Computed values

Crystal, Functional, log₁₀ of the island number density in cm⁻², Exposed seed area fraction after 1 ML of deposition [%]
Al epilayer grown at 0.05 monolayers/s on a −2%-strained Al(100) substrate held at 270 K, PBE barriers and bonds in kinetic Monte Carlo, 12.87, 8.56
"Rh on Rh(100), at 600 K and 0.5 ML/s", PBE barriers and bonds in kinetic Monte Carlo, 12.65, 10.7
"Ag on Ag(100), at 260 K and 0.02 ML/s", PBE barriers and bonds in kinetic Monte Carlo, 12.45, 10.3
Cu epilayer grown at 0.1 monolayers/s on a +2%-strained Cu(100) substrate held at 355 K, PBE barriers and bonds in kinetic Monte Carlo, 12.69, 5.16
Pd epilayer grown at 0.001 monolayers/s on a +2%-strained Pd(100) substrate held at 400 K, PBE barriers and bonds in kinetic Monte Carlo, 12.17, 6.71
Cu deposited on strained Pd(100) (ε = −2%) at 470 K with a flux of 0.65 ML/s, PBE barriers and bonds in kinetic Monte Carlo, 12.22, 0.447
"Pd on Rh(100), at 450 K and 0.125 ML/s", PBE barriers and bonds in kinetic Monte Carlo, 12.34, 10.6
Au deposited on strained Pd(100) (ε = −2%) at 370 K with a flux of 3 ML/s, PBE barriers and bonds in kinetic Monte Carlo, 12.66, 4.95